{"compound": "CH3 adsorbate on the RhAl(110) slab with mixed Al–Rh termination and a pre-existing Al adlayer of 15.8 atoms/nm²", "system": "cell cross-section 1.01 nm^2", "method": "rev-vdW-DF2", "remark": "the surface itself rearranges", "net Bader charge on the adsorbate [e]": -0.71, "work function change on adsorption [eV]": 0.14, "highest harmonic wavenumber of the adsorbate [cm-1]": 3010}
{"compound": "chlorinated monoclinic HfO2(-111), with 2.3 terminal Cl and 6.9 bridging Cl per nm²", "system": "one impact of a neutral 50 eV Ar atom, incident along the normal, aimed at a point 0.1 Å from the highest Hf atom, on a line that passes 0.10 Å from Hf at the top and 1.27 Å from O 1.5 Å below the top, slab at 0 K, at the moment of the greatest force on the projectile", "method": "PBEsol on r2SCAN geometries", "remark": "not checked against measurements; one trajectory, not a mean", "potential energy (relative to the slab at rest and the projectile far away) [eV]": 37.94}
{"compound": "clean Ge(001)-2×1", "system": "reaction Bi (second layer) + Ge (top layer) → Bi (top layer) + Ge (second layer) (direct exchange between the top two layers; the two bonded atoms swap places directly, with no adatom or vacancy to help), 2.56 nm² cell", "method": "r2SCAN+rVV10", "zero-point correction to the reaction energy [eV]": 0.01}
{"compound": "alpha-quartz SiO2", "space_group": "P3221", "system": "Al on Si's site next to As on Si's site, net spin 1 μB at charge -1 and 0 μB at charge -2", "method": "DD-r2SCAN", "remark": "one charge is never the lowest (negative U); the pair isn't bound at some charges", "transition level above valence band (-1/-2) [eV]": 7.30, "transition level below conduction band (-1/-2) [eV]": 3.28}
{"compound": "Al at the Σ7 symmetric tilt GB with (321) boundary plane and [-111] rotation axis in fcc Ir", "system": "substitutional at the most compressed Ir site, one solute per 0.83 nm²", "method": "r2SCAN", "remark": "this method missed its lab check", "segregation energy from a substitutional site in bulk Ir (negative if bound) [eV]": 0.16}
{"compound": "Si–O bond cleavage in SiF3-OTi(OH)3 (titanium silicate cluster model) by OH⁻ in aqueous solution", "system": "with 3 extra explicit water molecules and 1 M etchant, via an associative route", "method": "PBE0-D3(BJ)/SMD//B3LYP-D4", "remark": "this method missed its lab check; in ωB97M-V/SMD it lies below a neighboring minimum, so is no barrier from that side; includes the metal's uptake of water; the metal may hold too few waters; forms with a further bridge, which can be much lower, were left out", "Gibbs energy of the third transition state relative to the separated reactants (H transfer, 25 °C) [kJ/mol]": -25.9}
{"compound": "adsorbate-free Co(0001)", "system": "surface Co atom (bonded to 9 Co, and to C and W of the adsorbate; 0.1 Å above the adsorbate-free surface's top heavy atom; one of 2 alike) beside intact adsorbed W(CO)6, adsorbate coverage of 1.19 per nm²", "method": "RPBE ΔSCF on r2SCAN+rVV10 geometries", "remark": "its lab check passed, but had no case like this; its calibration, in a metal, may not carry over; at best metastable, as a reacted form is lower; about the mean of a spin-split line", "core-level Co 2p3/2 binding energy (from the Fermi level, calibrated to one measured line) [eV]": 778.41}
{"compound": "the gas-phase ligand exchange GeH4 + SiCl4 → GeH3Cl + SiHCl3", "method": "transition-state theory with Eckart tunneling on r2SCAN-D4//ωB97X-D3(BJ)", "remark": "not checked against measurements", "log10 of the rate constant in cm³ molecule⁻¹ s⁻¹ (100 °C, high-pressure limit)": -39.8, "log10 of the rate constant in cm³ molecule⁻¹ s⁻¹ (200 °C, high-pressure limit)": -34.1, "log10 of the rate constant in cm³ molecule⁻¹ s⁻¹ (300 °C, high-pressure limit)": -30.4, "log10 of the rate constant in cm³ molecule⁻¹ s⁻¹ (400 °C, high-pressure limit)": -27.7}
{"compound": "4H-SiC", "system": "C-site Re, 4H, C k site, charge state +1, 2 unpaired electrons, off-site Re, free-carrier scattering neglected, defect concentration 1×10²⁰ cm⁻³, directionally averaged", "method": "r2SCAN + T-matrix and Boltzmann transport", "remark": "this method missed its lab check on dopants that give free carriers; the defect's scattering is probably a little low; leaves out scattering by the defect's spin or reorientation", "lattice thermal conductivity at 300 K (with only the defect's force-constant change) [W/(m K)]": 235}
{"compound": "bare Ru(10-10) substrate", "system": "ordered monolayer of the carboxylic acid C9H18O2 (R-COOH → RCOO* + ½ H2, R = octyl), surface density 4.36 molecules per nm², 1 in each cell", "method": "optB88-vdW on rev-vdW-DF2 geometries", "remark": "not checked against measurements", "reaction energy per molecule (from the uncoated surface and the gas, negative if favourable) [eV]": -2.79}
{"compound": "O-vacancy defect near the interface of an amorphous La2O3 film on amorphous HfO2", "system": "2.3 Å into the amorphous La2O3 from interface 1, site bonded to 4 La, EF at the VBM of amorphous La2O3, vs. O2 molecules", "method": "HSE06", "remark": "one site in one model; not checked against measurements", "formation energy (charge 0) [eV]": 5.90, "formation energy (charge -1) [eV]": 9.97}
{"compound": "IrAl", "space_group": "Pm-3m", "system": "I bound to the Al vacancy, I coordinated by 8 Ir and 6 Al", "method": "PBEsol on rescaled r2SCAN geometries", "remark": "not checked against measurements; the real crystal is probably full of vacancies, unlike this ideal one; the small cell strains the interstitial, raising its energy", "binding energy of interstitial I to the vacancy (positive if they attract, without zero-point energy) [eV]": 7.40, "binding energy of interstitial I to the vacancy (positive if they attract, with zero-point energy from r2SCAN) [eV]": 7.42}